Computed values

crystal, case, theory, remark, initial-state oxygen 1s core-electron binding energy minus its mean value in the film without defects [eV], initial-state chemical shift of the O 1s XPS binding energy from the same atom's defect-free value [eV]
amorphous In-Ga-Zn oxide (In:Ga:Zn = 4:2:3), "O atom (bonded to 3 In; to 4 In without the defect; 2.26 Å from the defect) at an O vacancy (charge +2; the missing O was bonded to 2 In, 1 Ga and 1 Zn; nearest metals In at 2.0 Å, Zn at 2.3 Å, Ga at 2.3 Å, In at 2.7 Å and In at 3.4 Å)", r2SCAN, "not checked against measurements; a learned potential made the glass; the structure isn't a minimum in HSE06; without the cell's charged background, about 0.2 eV higher per unit of positive charge; with the core hole its sign may differ", -0.24, 0.23
amorphous InGaZnO4 with a low mass density of 5.53 g cm⁻³, "O atom (bonded to 1 In and 2 Zn; to 2 In and 2 Zn without the defect; 3.35 Å from the defect) at interstitial H (charge +1; as a hydroxyl; nearest metals In at 2.6 Å, Ga at 2.6 Å, In at 3.0 Å, Ga at 3.0 Å and Zn at 3.5 Å)", r2SCAN, "not checked against measurements; a learned potential made the glass; includes a lasting rearrangement of the glass; without the cell's charged background, about 0.2 eV higher per unit of positive charge; with the core hole its sign may differ", -0.22, -0.03
amorphous phase of In-Ga-Zn-O with 1:2:1 cation stoichiometry, "O atom (bonded to 1 In, 1 Ga and 1 Zn; 2.65 Å from the defect) at interstitial H (charge -1; as H on metal; nearest metals Ga at 1.7 Å, In at 2.1 Å, In at 2.4 Å, Zn at 2.8 Å and In at 3.0 Å)", r2SCAN, "not checked against measurements; a learned potential made the glass; usually not the lowest form at this charge; includes a lasting rearrangement of the glass; without the cell's charged background, about 0.2 eV higher per unit of positive charge; with the core hole its sign may differ", -0.19, -0.14
amorphous phase of In-Ga-Zn-O with 1:3:2 cation stoichiometry, "O atom (bonded to 2 Ga and 1 Zn; 2.78 Å from the defect) at an O vacancy holding one H (charge +1; as H on metal; the missing O was bonded to 1 In and 2 Ga; nearest metals Ga at 1.8 Å, In at 2.1 Å, Ga at 2.8 Å, Ga at 3.2 Å and Ga at 3.2 Å)", r2SCAN, "not checked against measurements; a learned potential made the glass; without the cell's charged background, about 0.2 eV higher per unit of positive charge; with the core hole its sign may differ", -0.30, -0.02
amorphous In-Zn oxide (In:Zn = 1:3), "O atom (bonded to 2 In and 2 Zn; 2.11 Å from the defect) at an O vacancy holding two H (charge +2; as one H on metal and a hydroxyl; the missing O was bonded to 1 In and 3 Zn; nearest metals Zn at 2.0 Å, Zn at 2.3 Å, Zn at 2.4 Å, In at 2.4 Å and Zn at 3.2 Å)", r2SCAN, "not checked against measurements; a learned potential made the glass; without the cell's charged background, about 0.2 eV higher per unit of positive charge; with the core hole its sign may differ", 0.13, 0.14
amorphous In-Ga-Zn oxide (In:Ga:Zn = 2:1:1), "O atom (bonded to 1 In, 1 Ga and 1 Zn; 3.49 Å from the defect) at interstitial H (charge -1; as a hydroxyl; nearest metals Ga at 2.3 Å, Ga at 2.4 Å, Zn at 2.6 Å, Zn at 2.6 Å and Zn at 2.6 Å)", r2SCAN, "not checked against measurements; a learned potential made the glass; it may ionize in a larger cell; metals trap two of the electrons, and in HSE06 such forms are almost never as stable as charge +1; without the cell's charged background, about 0.2 eV higher per unit of positive charge; with the core hole its sign may differ", -0.40, 0.13
amorphous phase of In-Ga-Zn-O with 5:1:3 cation stoichiometry, "O atom (bonded to 1 In and 2 Ga; 3.06 Å from the defect) at an O vacancy (charge +2; the missing O was bonded to 2 In, 1 Ga and 1 Zn; nearest metals In at 2.3 Å, In at 2.3 Å, Zn at 2.5 Å, Ga at 2.9 Å and In at 3.3 Å)", r2SCAN, "not checked against measurements; a learned potential made the glass; the structure isn't a minimum in HSE06; includes a lasting rearrangement of the glass; without the cell's charged background, about 0.2 eV higher per unit of positive charge; with the core hole its sign may differ", 0.42, -0.11